According to RPBE ΔSCF on r2SCAN+rVV10 geometries, a surface Ir atom (bonded to 9 Ir, and to Hf of the adsorbate; level with the adsorbate-free surface's top heavy atom) beside intact adsorbed HfCl4 on bare Ir(111) (coverage 0.98 per nm²) (remark: its lab check passed, but had no case like this) has a core-level Ir 4f7/2 binding energy (from the Fermi level, calibrated to one measured line) of 60.41 eV and a core-level Ir 4f7/2 binding-energy shift (relative to the substrate's own line) of -0.40 eV.